Simulation summary

GGA-PBE predicts that Al3Ag(111) (space group Pm-3m, no. 221) (14.1-Å-thick slab) has a surface energy of 0.60 J/m2.
GGA-PBEsol gives RuGe(110) (space group Pm-3m, no. 221) (8.5-Å-thick slab) a surface energy of 1.55 J/m2.
PET-OMat-S (machine-learned potential) gives W2MoSi6(001) (space group Immm, no. 71) (4.8-Å-thick slab) a surface energy of 2.56 J/m2.
PBE+D3 predicts that the (110) surface of KTl2Bi (space group Fm-3m) (5.8 Å film) (remark: doubtful: it includes the strain energy of another functional's geometry) has a surface energy of 0.32 J/m2.
EAM (force field) gives Fe2Ni3(001) (space group Immm, no. 71) (6.3-Å-thick slab) a surface energy of 1.96 J/m2.
SevenNet-l3i5 (machine-learned potential) gives Co2NiSi6(100) (space group I4/mmm, no. 139) (7.5-Å-thick slab) a surface energy of 1.49 J/m2.
GGA-PBE gives hexagonal iron germanide(10-10) (10.0-Å-thick slab) a surface energy of 1.44 J/m2.
LDA predicts that GaVC2(11-20) (space group R3m, no. 160) (8.2-Å-thick slab) (remark: doubtful: it includes the strain energy of another functional's geometry) has a surface energy of 2.18 J/m2.
MACE-MPA-0 (machine-learned potential) gives Ni2In3(10-10) (space group P-3m1, no. 164) (3.8-Å-thick slab) a surface energy of 1.06 J/m2.
MACE-MPA-0 (machine-learned potential) predicts that the (100) surface of TiWO5 (space group Pmn21) (5.7 Å film) has a surface energy of 0.59 J/m2.
GGA-PBEsol predicts that the (001) surface plane of gold (Au) (6.1-Å-thick slab) has a surface energy of 1.22 J/m2. In experiments on Au (Fm-3m), the mean surface energy is 1.41 J/m² (near melting point).
MACE-MPA-0+D3(BJ) (machine-learned potential) predicts that the (11-20) surface plane of gadolinium oxyselenide (Gd2O2Se) (space group P-3m1, no. 164) (3.9-Å-thick slab) has a surface energy of 1.33 J/m2.
SevenNet-0 (machine-learned potential) predicts that CsCl-type NiMn(110) (4.1-Å-thick slab) has a surface energy of 1.68 J/m2.
r²SCAN gives AlBNP(11-20) (space group P3m1, no. 156) (7.9-Å-thick slab) a surface energy of 1.39 J/m2.
optB88-vdW predicts that the (110) surface of β-brass (CuZn) (space group Pm-3m) (10.3 Å film) has a surface energy of 1.65 J/m2.
EAM (force field) predicts that Ni3Fe(100) (space group I4/mmm, no. 139) (5.3-Å-thick slab) has a surface energy of 1.78 J/m2.
GGA-PBE gives the (100) surface of TiO2(B) (space group C2/m) (17.6 Å film) a surface energy of 0.73 J/m2. In the lab, TiO2 (rutile, P42/mnm) shows a mean surface energy of 2.2 J/m² (calorimetry).
MACE-MPA-0+D3(BJ) (machine-learned potential) gives t-hafnia(100) (5.4-Å-thick slab) a surface energy of 1.97 J/m2.
MEAM (force field) predicts that L12 CuNi3(111) (10.1-Å-thick slab) has a surface energy of 1.45 J/m2.
r²SCAN predicts that the (11-20) surface plane of potassium hexafluoroarsenate (KAsF6) (space group R-3, no. 148) (3.7-Å-thick slab) has a surface energy of 0.13 J/m2.
PET-OMAD-S (machine-learned potential) gives TaNb2C3(001) (space group Immm, no. 71) (9.5-Å-thick slab) a surface energy of 3.13 J/m2.
WC gives half-Heusler VFeSb(110) (4.1-Å-thick slab) (remark: doubtful: it includes the strain energy of another functional's geometry) a surface energy of 1.99 J/m2.
PET-OMAD-S (machine-learned potential) gives Ga2AlPAs2(010) (space group Imm2, no. 44) (17.8-Å-thick slab) a surface energy of 0.64 J/m2.
MACE-MPA-0 (machine-learned potential) predicts that CaZrSi2(010) (space group Amm2, no. 38) (10.2-Å-thick slab) has a surface energy of 1.36 J/m2.
rigid-ion Morse (force field) gives the (110) surface plane of lithia (Li2O) (space group Fm-3m, no. 225) (8.2-Å-thick slab) a surface energy of 0.93 J/m2.
PET-OMat-S (machine-learned potential) gives the (010) surface plane of bismuth antimonide (BiSb) (space group P21/m, no. 11) (8.9-Å-thick slab) a surface energy of 0.33 J/m2.
PET-OMat-S (machine-learned potential) predicts that the (11-20) surface plane of hafnium mononitride (HfN) (space group P63mc, no. 186) (6.9-Å-thick slab) has a surface energy of 1.29 J/m2.
MACE-MPA-0 (machine-learned potential) predicts that the (11-20) surface of HgZnS2 (space group R3m) (5.9 Å film) has a surface energy of 0.26 J/m2.
GGA-PBE predicts that the (0001) surface plane of indium (In) (space group R-3m, no. 166) (5.7-Å-thick slab) has a surface energy of 0.32 J/m2. Experimentally, In (I4/mmm) has a mean surface energy of 0.674 J/m² (high temperature, near melting point).
GGA-PBE gives the (110) surface plane of potassium chloride (KCl) (13.5-Å-thick slab) a surface energy of 0.25 J/m2. Experiment gives KCl (Fm-3m) a surface energy of 0.11 J/m² (298 K).
GGA-PBE predicts that the (11-20) surface plane of titanium (Ti) (space group P6/mmm, no. 191) (4.6-Å-thick slab) has a surface energy of 1.93 J/m2. Measurements on Ti (phase not stated) find a mean surface energy of 1.69 J/m² (solid-vapor, at the melting point).
LDA gives InAlSb2(11-20) (space group P3m1, no. 156) (11.2-Å-thick slab) (remark: doubtful: it includes the strain energy of another functional's geometry) a surface energy of 0.52 J/m2.